Calculated properties

At the r2SCAN level, the (0001) surface plane of Co6 Fe1 Ge1 (space group P-6m2, no. 187) shows a surface energy σ of 1.76 J/m2.
According to r2SCAN, the (10-12) surface plane of Hf2 N3 Sc1 (space group P-3m1, no. 164) has a surface energy σ of 1.64 J/m2.
At the PBEsol level, the (010) surface of Ti3GaC (space group Cmcm) shows a surface energy σ of 2.19 J/m2.
At the r2SCAN level, the (10-10) surface plane of Al1 Fe4 Ge1 (space group P3m1, no. 156) shows a surface energy σ of 1.77 J/m2.